Crystal & System & Method & Remark & Adsorbate-induced vacuum level shift relative to the adsorbate-free surface [eV] \\
\hline
amorphous SiO$_{2}$ bearing 4.1 silicon-bound CH$_{3}$ groups per square nanometer & reacted 2,2,6,6-tetramethyl-3,5-heptanedione (enol) (turned into C12H23O2 (with CH3 from the slab, on Si)), adsorbate coverage of 0.34 per nm² & r2SCAN on r2SCAN+rVV10 geometries & one small patch, and a learned potential made the glass; other products may be lower & -0.01 \\
bare amorphous Al2O3 & reacted AlMe2Cl (split into C2H6Al (on Al and O) and Cl (on Al)), coverage 0.90 per nm² & r2SCAN on r2SCAN+rVV10 geometries & one small patch, and a learned potential made the glass; other products may be lower & -0.54 \\
pristine p(2×2)-reconstructed Si(100) with buckled dimers & intact adsorbed Mo(CO)6, adsorbate coverage of 0.85 per nm² & r2SCAN on r2SCAN+rVV10 geometries & at best metastable, as a reacted form is lower & -0.17 \\
a-HfO$_{2}$ (6.7 OH/nm²) & intact adsorbed SiH3(NiPr2), adsorbate coverage of 0.84 per nm² & r2SCAN on r2SCAN+rVV10 geometries & one small patch, and a learned potential made the glass & -0.34 \\